[vdW-DF2] Mo2CSi (Imm2, no. 44): calculated band gap = 0.0 eV